Computed values

Within DFT-r2SCAN, BaNi₆Ga₁₂ (space group R3̄m, No. 166) is found to have a bare intraband plasma frequency ħω_p of 3.07 eV, a lowest plasmon energy of 13.82 eV, a localized surface plasmon resonance quality factor −ε1/ε2 at 633 nm of 0.26, a solar absorptance of an opaque sample of 37 %, a luminous transmittance T_lum for a 10 nm thin film of 20 % and a width of the hyperbolic region of 0.00 eV.
ScNi₃C (space group Pm3̄m, No. 221) was studied in DFT-r2SCAN, where its bare intraband plasma frequency ħω_p equals 3.48 eV, its lowest plasmon energy equals 10.35 eV, its solar absorptance of an opaque sample equals 52 %, its luminous transmittance T_lum for a 10 nm thin film equals 33 % and its avg. Im ε_inter for λ from 800 to 2500 nm equals 24.
Within DFT-r2SCAN, RhCu2Au (space group P4/mmm) is found to have a bare intraband plasma frequency ħω_p of 4.35 eV, a localized surface plasmon resonance quality factor −ε1/ε2 at 633 nm of 0.39, a solar absorptance of an opaque sample of 34 %, a luminous transmittance T_lum for a 10 nm thin film of 20 %, a width of the hyperbolic region of 0.00 eV and an avg. Im ε_inter for λ from 800 to 2500 nm of 45.
Sc6AsSe3S2 (space group C2/m) was studied in DFT-r2SCAN, where its bare intraband plasma frequency ħω_p equals 3.49 eV, its lowest bare plasma energy over all polarisations equals 2.68 eV, its lowest plasmon energy equals 18.62 eV, its localized surface plasmon resonance quality factor −ε1/ε2 at 633 nm equals 0.57, its solar absorptance of an opaque sample equals 48 % and its luminous transmittance T_lum for a 10 nm thin film equals 71 %.
Within DFT-r2SCAN, TiMnAs (space group P6̄2m, No. 189) is found to have a bare intraband plasma frequency ħω_p of 2.36 eV, a lowest plasmon energy of 20.03 eV, a solar absorptance of an opaque sample of 46 %, a luminous transmittance T_lum for a 10 nm thin film of 25 % and an avg. Im ε_inter for λ from 800 to 2500 nm of 35.
MgRuGa2 (space group Cmcm) was studied in DFT-r2SCAN, where its bare intraband plasma frequency ħω_p equals 3.88 eV, its lowest bare plasma energy over all polarisations equals 2.51 eV, its lowest plasmon energy equals 16.85 eV, its localized surface plasmon resonance quality factor −ε1/ε2 at 633 nm equals 0.18, its solar absorptance of an opaque sample equals 44 % and its luminous transmittance T_lum for a 10 nm thin film equals 32 %.
Within DFT-r2SCAN, Pd₄SnB (space group Cmc2₁, No. 36) is found to have a bare intraband plasma frequency ħω_p of 4.13 eV, a lowest bare plasma energy over all polarisations of 3.50 eV, a lowest plasmon energy of 13.94 eV, a localized surface plasmon resonance quality factor −ε1/ε2 at 633 nm of 0.36, a solar absorptance of an opaque sample of 40 % and a luminous transmittance T_lum for a 10 nm thin film of 32 %.
Within DFT-r2SCAN, Ba2Pd4ZnSb3 (space group P-4m2) is found to have a bare intraband plasma frequency ħω_p of 3.90 eV, a lowest bare plasma energy over all polarisations of 2.78 eV, a lowest plasmon energy of 11.91 eV, a localized surface plasmon resonance quality factor −ε1/ε2 at 633 nm of 0.60, a solar absorptance of an opaque sample of 45 % and a luminous transmittance T_lum for a 10 nm thin film of 52 %.